DFT results

## wurtzite GaN (P63mc), F on N's site next to F on N's site, charge +2, atom: F with 3 Ga at 2.03 to 2.11 Å, 1 N at 2.51 Å and 1 F at 2.53 Å, part of the defect
r²SCAN ΔSCF results
remark: such values missed their lab check, which had only other elements
core-level F 1s binding-energy shift (relative to F on N's site at charge +2): -0.94 eV
initial-state part of the F 1s shift (relative to F on N's site at charge +2): -0.97 eV
final-state (screening) part of the F 1s shift (relative to F on N's site at charge +2): 0.03 eV

## AlCl3 adsorbed on Ge(100)-(2×1), with one OH and one H on each dimer, and every OH on the same side of the row, coverage 0.78 per nm², intact
rev-vdW-DF2//r²SCAN+rVV10 results
remark: not checked against measurements; counts from the monomer, though the vapour can be largely dimers
adsorption energy (negative if bound): -2.20 eV

## free-standing (011) slab of polar orthorhombic (Pca21) HfO2 with 8 cation layers, polar axis c, 1×2 cell, with 1 × (OH⁻ added on the positive face and H⁺ added on the negative face) per 74 Å² cell
r²SCAN+rVV10 results
remark: not checked against measurements
mean bond length in cation layer 7 (counted from the polarization's positive face): 2.133 Å
mean bond length in cation layer 8 (counted from the polarization's positive face): 2.077 Å

## gas-phase reaction Rh(C5Me5)(CO)2 + NH3 → Rh(NH2)(CO)2 + C5Me5H
PBE0-D3(BJ) results
magnitude of the transition state's imaginary frequency: 367 cm-1
N-H distance in the transition state (breaking bond): 1.536 Å
Rh-C distance in the transition state (breaking bond): 3.269 Å
C-H distance in the transition state (forming bond): 1.215 Å
Rh-N distance in the transition state (forming bond): 2.057 Å

## second intermediate in the aqueous cleavage of the Si-N bond of Si(NH2)2F-NHSiH3 (a cluster model of silicon nitride) by water (helped by acetic acid), 3 further explicit waters, etchant at 1 mol/L, associative path; at this point: adduct
ωB97M-V/SMD//B3LYP-D4 results
Si-N Wiberg bond order (bond to the leaving group): 0.76
intrinsic atomic orbital charge on the central Si: 1.81 e
intrinsic atomic orbital charge on the leaving N: -1.19 e
Si-O Wiberg bond order (new bond): 0.67

## scission of surface-bound Ru(C2H4)Cl3 into surface-bound RuCl3 and C2H4 on Ru(0001)
harmonic transition-state theory on rev-vdW-DF2 results
remark: this method missed its lab check on barriers; further bonds break past the saddle
log10 of the forward rate constant in s⁻¹ (200 °C): 7.5
log10 of the forward rate constant in s⁻¹ (300 °C): 8.5
log10 of the forward rate constant in s⁻¹ (400 °C): 9.2
log10 of the backward rate constant in s⁻¹ (300 °C, per site at unit coverages): 9.9

## copper (Fm-3m, #225), indium impurity atom on the (100) facet, unreconstructed, with the step along [011], on the vicinal (9 -1 1) surface with terraces 11.4 Å wide, one In per 7.6 Å of step, with In in place of a top-layer Cu atom at the step's foot
PBEsol results
remark: converged only to about 0.04 eV
change in the work function from the clean surface's: 0.00 eV

## OH-terminated amorphous Al2O3 (7.2 OH nm⁻²), Mo(CO)6 adsorbed on a full inhibitor layer of (dimethylamino)dimethyl(octyl)silane (bound by SiMe2(nOct)(NMe2) + H* → SiC10H23* + C2H7N; 2.7 per nm²), 1.11 nm² cell
transition-state theory on r²SCAN+rVV10 results
remark: not checked against measurements; one patch of a glass that a learned potential made; the slab has a lower form; with estimated vibrations
Arrhenius activation energy of molecular desorption (250 °C): 0.60 eV
log10 of the prefactor of molecular desorption in s⁻¹ (250 °C): 16.4
log10 of the rate constant of molecular desorption in s⁻¹ (150 °C): 9.2
log10 of the rate constant of molecular desorption in s⁻¹ (250 °C): 10.6
log10 of the rate constant of molecular desorption in s⁻¹ (350 °C): 11.5

## dissociation of adsorbed Hacac into adsorbed acac and H on Mo(321), Hacac: acetylacetone (enol), acac: acetylacetonate
harmonic transition-state theory on rev-vdW-DF2 results
remark: this method missed its lab check on barriers
log10 of the forward rate constant in s⁻¹ (200 °C): 9.4
log10 of the forward rate constant in s⁻¹ (300 °C): 10.1
log10 of the forward rate constant in s⁻¹ (400 °C): 10.5
log10 of the backward rate constant in s⁻¹ (300 °C, per site at unit coverages): -1.8
log10 of the reaction probability per collision from the gas (300 °C): 0.0

## gaseous GeMe2, name: dimethylgermanium
r²SCAN-D4//ωB97X-D3(BJ) results
remark: not checked against measurements
anion vertical detachment energy: 0.72 eV

## bare InN(0001)-2×2 surface with In adatoms, reaction H2(g) → H* + H* (dissociative adsorption; H goes to the In adatom and H to the In rest atom) at an adatom and the nearest rest atom (bare In and bare In), 1.30 nm² cell
r²SCAN+rVV10 results
remark: the path was followed in a higher electronic state
length of the new H-In bond in the product (shorter of two): 1.74 Å
length of the new H-In bond in the product (longer of two): 2.05 Å

## Mn at the Σ7(321)[-111] symmetric tilt GB in fcc Ir, substituting for Ir, 1.21 solute atoms per nm²
PBEsol + Landauer transport results
remark: the same calculation in r2SCAN missed its lab check on pure metals' clean boundaries; what a magnetic solute adds depends strongly on the functional; may not be converged
specific resistance of one spin channel alone (spin up): 1.50 fΩ m²
specific resistance of one spin channel alone (spin down): 1.53 fΩ m²

## cleavage of hydrogen from surface-bound CH2CHC, with CHCHC and H both staying adsorbed, on RuAl(100) terminated by aluminum
RPBE//rev-vdW-DF2 results
remark: not checked against measurements
reaction energy (each species adsorbed separately): 0.39 eV

## OH-terminated anatase TiO2(001) (4.7 terminal OH nm⁻²), Ti atom (in C4H13N2OTi; bonded to 2 N and O, and to 2 O of the surface) of the adsorbed product of the step O-Ti(NMe2)3* + H2O → O-Ti(NMe2)2(OH)* + HNMe2 (earlier: Ti(NMe2)4 binds at O-H and loses NMe2 as HNMe2), coverage 0.78 per nm²
r²SCAN ΔSCF on r²SCAN+rVV10 geometries results
remark: its lab check passed, but had no case like this; the real surface's full reconstruction is left out; the product may have lower forms; less sure for a transition metal in a compound
core-level Ti 2p3/2 binding-energy shift (relative to the substrate's own line): -1.75 eV
initial-state part of the Ti 2p3/2 shift (relative to the substrate's own line): -2.04 eV
final-state (screening) part of the Ti 2p3/2 shift (relative to the substrate's own line): 0.29 eV

## gaseous Ru(CO)3(thf)⁻, doublet, anion of: tricarbonyl(tetrahydrofuran)ruthenium
ωB97X-D3(BJ) results
shortest Ru-C distance (center to ligand): 1.837 Å
longest Ru-C distance (center to ligand): 1.877 Å
Ru-O distance (center to ligand): 2.467 Å
smallest C-Ru-C angle: 96 degrees
largest C-Ru-C angle: 121 degrees
smallest C-Ru-O angle: 112 degrees

## a stack of nitrided SiO2 on Si(001), interface 1
HSE06 results
remark: one small model of the interface; this method missed its lab check
valence band offset (VBM of Si less that of amorphous SiO2): 3.81 eV
conduction band offset (CBM of amorphous SiO2 less that of Si): 2.53 eV

## the fourth transition state in the aqueous cleavage of the Si-O bond of SiF3-OB(OH)3⁻ (a cluster model of borosilicate glass) by H3PO4, 3 further explicit waters, etchant at 1 mol/L, associative path; at this point: 2 H transfers
ωB97M-V/SMD//B3LYP-D4 results
Si-O Wiberg bond order (bond to the leaving group): 0.42
intrinsic atomic orbital charge on the central Si: 1.94 e
intrinsic atomic orbital charge on the leaving O: -0.73 e

## the gas-phase dissociative ionization e⁻ + phenol → C6H5O (SMILES Oc1[c]cccc1) + H⁺ + 2 e⁻
B2GP-PLYP-D3(BJ)//ωB97X-D3(BJ) results
remark: this method's mean absolute error is over its lab check's limit
thermochemical threshold energy at 0 K: 18.35 eV

## α-cristobalite SiO2(101) with 4.9 single silanols per nm², etch step (*O)3ZrF + H2O(g) → (*O)2ZrF(OH)···*OH (H2O adding across the Zr-O back bond; Zr in place of the reacting Si atom), 1.63 nm² cell
r²SCAN+rVV10 results
change in the cell's outward dipole (with the products adsorbed, from the surface before the step): 0.08 e Å

## the gas-phase ligand exchange ReCl5 + Si2H6 → ReHCl4 + SiH3SiH2Cl
PBE0-D3(BJ)//ωB97X-D3(BJ) results
remark: not checked against measurements; strong spin-orbit coupling is left out
activation enthalpy at 298 K (from separated reactants, triplet path): 36.1 kJ/mol

## surface reaction Al(C2H5)3Cl(ads) + TiCl3(ads) → Al(C2H5)2Cl(ads) + Ti(C2H5)Cl3(ads) on Al-terminated Al3Ti(110)
optB88-vdW//rev-vdW-DF2 results
remark: this method puts whole depositions too far uphill
reaction energy (each species adsorbed separately): -0.54 eV

## gas-phase dissociative ionization e⁻ + NiCp(allyl) → NiCp + allyl⁺ + 2 e⁻
PBE0-D3(BJ)//ωB97X-D3(BJ) results
remark: not checked against measurements
thermochemical threshold energy at 0 K: 11.07 eV

## Cu(P(CH3)3)(acac) adsorbed on Al-terminated θ-CuAl2(001), acac: acetylacetonate
detailed balance with unit sticking on rev-vdW-DF2 results
remark: this method missed its lab check on binding energies; a bond is so stretched that an adsorbate may be little more than its pieces
log10 of the desorption rate constant in s⁻¹ (200 °C): -18.8
log10 of the desorption rate constant in s⁻¹ (300 °C): -12.0
log10 of the desorption rate constant in s⁻¹ (400 °C): -7.2

## one substitutional iodine atom on the titanium sublattice 2.8 Å beneath the Si/Ti-terminated (131) facet of TiSi2 in the C54 structure, axes a < b < c, I relaxes off the site
rev-vdW-DF2 results
remark: this method missed its lab check on pure metals; a host atom moved far off its site; metastable, as a structure with a displaced host atom lies over 1 eV lower; reference state: metastable, as a structure with a displaced host atom lies lower
segregation energy (from the like site 4.6 Å deep, negative if this site is favored): -0.52 eV